Computed values

Crystal & Case & Method & Remark & Result \\
\hline
wurtzite AlN with Gd on 33.3% of the cation sites & (0001) film at +3% biaxial strain, one quasi-random Al32Gd16N48 cell, uniform polarization reversal through the layered hexagonal structure & LDA & not checked against measurements & energy barrier to polarisation reversal, ΔE$_b$ 207.2 meV per formula unit; ΔE between final and initial polarization states, E$_{final}$ − E$_{initial}$, with dopants kept on their original sites 1.4 meV per formula unit \\
polar orthorhombic Hf$_{0.5}$Zr$_{0.5}$O$_2$ (space group 29) with a cation-site C fraction of 3.12% & stress-free, one quasi-random Zr16Hf15CO64 cell, uniform polarization reversal with the polar and spacer layers swapping roles & r2SCAN & not checked against measurements & energy barrier to polarisation reversal, ΔE$_b$ 75.8 meV per formula unit; ΔE between final and initial polarization states, E$_{final}$ − E$_{initial}$, with dopants kept on their original sites 52.6 meV per formula unit; P$_s$ along c (ΔP/2) 45.1 μC/cm² \\
polar orthorhombic (Pca21) Hf0.5Zr0.5O2 with Al on 12.5% of the cation sites and Ta on 12.5% of the cation sites & stress-free, one quasi-random Hf12Zr12Al4Ta4O64 cell, lowest unconstrained path found for polarization reversal in 32 formula units & r2SCAN+rVV10 & not checked against measurements; the saddle is unconfirmed & energy barrier to polarisation reversal, ΔE$_b$ 19.3 meV per formula unit \\
Hf$_{0.5}$Zr$_{0.5}$O$_2$ (polar orthorhombic Pca2₁) doped with Sc on 12.5% of the cation sublattice and charge-balanced by vacancies on 3.12% of O sites & stress-free, one quasi-random Hf14Zr14Sc4O62 cell, uniform polarization reversal through the tetragonal structure & r2SCAN+rVV10 & not checked against measurements & energy barrier to polarisation reversal, ΔE$_b$ 24.7 meV per formula unit; ΔE between final and initial polarization states, E$_{final}$ − E$_{initial}$, with dopants kept on their original sites 7.3 meV per formula unit; P$_s$ along c (ΔP/2) 41.7 μC/cm² \\